First-principles data

| crystal | theory | remark | result |
|---|---|---|---|
| substitutional H on an O site (H_O) in low-density amorphous InGaZnO$_4$ (5.24 g/cm³) | DD-PBE0 | a learned potential made the glass; not checked against measurements; some of its traps are shallow in r2SCAN, and may ionise in a larger cell | σ of ε(+1/-1) over sites 0.25 eV; standard deviation among sites of the charge-state transition level (+1/-1), after any energetically downhill hop in either charge state 0.25 eV |
| oxygen vacancy (V_O) in amorphous indium gallium zinc oxide with In:Ga:Zn = 1:1:4 | HISS | a learned potential made the glass; not checked against measurements; some of its traps are shallow in r2SCAN, and may ionise in a larger cell | σ of ε(+2/0) over sites 0.39 eV; standard deviation among sites of the charge-state transition level (+2/0), after any energetically downhill hop in either charge state 0.37 eV; std. dev. over sites of the (+2/0) charge-state transition level, both charges at a fixed site 0.26 eV |
| V_O in a-In-Zn-O (In:Zn = 5:1) | HISS | a learned potential made the glass; not checked against measurements; leaves out sites that trap nothing; some of its traps are shallow in r2SCAN, and may ionise in a larger cell | σ of ε(+2/0) over sites 0.58 eV; standard deviation among sites of the charge-state transition level (+2/0), after any energetically downhill hop in either charge state 0.49 eV; std. dev. over sites of the (+2/0) charge-state transition level, both charges at a fixed site 0.49 eV |